DFT results

## In2N (space group #156)
PET-MAD, harmonic, on a structure that the potential relaxed and DFT didn't results
lowest Γ-point optical phonon frequency from a machine-learned potential (negative if imaginary): 3 cm^-1
highest Γ-point phonon frequency without LO-TO splitting (machine-learning potential): 597 cm^-1
lowest phonon frequency at cell-doubling wavevectors from a machine-learning potential (negative if imaginary): -20 cm^-1
MLIP minimum phonon frequency ω_min (negative if imaginary, otherwise 0): -20 cm^-1
phonon ω_max (MLIP): 597 cm^-1

## Pd2La2S5 (space group #84)
PET-MAD, harmonic, on a structure that the potential relaxed and DFT didn't results
lowest Γ-point optical phonon frequency from a machine-learned potential (negative if imaginary): 60 cm^-1
highest Γ-point phonon frequency without LO-TO splitting (machine-learning potential): 347 cm^-1
lowest phonon frequency at cell-doubling wavevectors from a machine-learning potential (negative if imaginary): 24 cm^-1
MLIP minimum phonon frequency ω_min (negative if imaginary, otherwise 0): 0 cm^-1
phonon ω_max (MLIP): 347 cm^-1
average phonon frequency from a machine-learning interatomic potential: 190 cm^-1

## Ga2Te (space group #12)
PET-MAD, harmonic, on a structure that the potential relaxed and DFT didn't results
lowest Γ-point optical phonon frequency from a machine-learned potential (negative if imaginary): 3 cm^-1
highest Γ-point phonon frequency without LO-TO splitting (machine-learning potential): 283 cm^-1
lowest phonon frequency at cell-doubling wavevectors from a machine-learning potential (negative if imaginary): 1 cm^-1
MLIP minimum phonon frequency ω_min (negative if imaginary, otherwise 0): 0 cm^-1
phonon ω_max (MLIP): 283 cm^-1
average phonon frequency from a machine-learning interatomic potential: 134 cm^-1

## CaNiMoO6 (space group #2)
PET-OMat, harmonic, on a structure that the potential relaxed and DFT didn't results
lowest Γ-point optical phonon frequency from a machine-learned potential (negative if imaginary): 11 cm^-1
highest Γ-point phonon frequency without LO-TO splitting (machine-learning potential): 844 cm^-1
lowest phonon frequency at cell-doubling wavevectors from a machine-learning potential (negative if imaginary): 6 cm^-1
MLIP minimum phonon frequency ω_min (negative if imaginary, otherwise 0): 0 cm^-1
phonon ω_max (MLIP): 869 cm^-1
average phonon frequency from a machine-learning interatomic potential: 355 cm^-1